According to r²SCAN+rVV10, Mg-doped m-HfO2 (space group P21/c), 3.12 cat.% Mg, with 1.56% compensating and 3.12% uncompensated vacancies on the O sites (zero external stress, random alloy modelled by one Hf31MgO61 SQS) has a mean Bader charge of Mg of 1.77 e, a mean Bader charge of Hf of 2.64 e and a mean Bader charge of O of -1.37 e.
At the r²SCAN+rVV10 level, monoclinic ZrO2 (P21/c) alloyed with Mg and Mo at 6.25% and 6.25% of the metal sites, respectively (zero external stress, random alloy modelled by one Zr28Mg2Mo2O64 SQS) shows a mean Bader charge of Mg of 1.77 e, a mean Bader charge of Zr of 2.68 e, a mean Bader charge of Mo of 2.85 e and a mean Bader charge of O of -1.32 e.